{"formula": "the gas-phase dissociative electron attachment e⁻ + MnCp(OH) → MnCp + OH⁻", "xc": "CCSD(T)//ωB97X-D3(BJ)", "remark": "not checked against measurements", "thermodynamic threshold (T = 0 K) [eV]": 2.43}
{"formula": "luzonite Ga3AlAs4", "sg": "P-43m", "case": "Pd on Ga's site, an ordered alloy, with the pure elements as reservoirs", "xc": "r2SCAN with HSE06 band edges", "remark": "not checked against measurements", "energy of defect formation with the Fermi level at the gap centre [eV]": 2.06, "most stable charge state with the Fermi level at midgap [e]": -1}
{"formula": "zinc selenide", "case": "Pd(Zn) center", "xc": "HSE", "remark": "less sure for a partly filled d or f shell; the host's gap may be too narrow", "(+/0) charge transition level above the VBM [eV]": 0.30, "(+/0) charge transition level below the CBM [eV]": 2.12, "(0/-) charge transition level above the VBM [eV]": 1.29, "(0/-) charge transition level below the CBM [eV]": 1.14}
{"formula": "Si diffusion along the coincidence interface of Ir(111) with Si-terminated 3C-SiC(111)", "case": "near-coincidence 4:3 cell, rotated through 30°, SiC layer under 1.9% and 1.9% in-plane strain", "xc": "r²SCAN", "remark": "this method missed its lab check; an idealized interface", "relative energy of substitutional Si, referenced to the most stable Si state there [eV]": 0.00, "relative energy of the substitutional Si–vacancy pair on Ir sites, referenced to the most stable Si state there [eV]": 1.18, "excess energy of interstitial or interstitialcy Si over the most favorable Si state there [eV]": 2.62}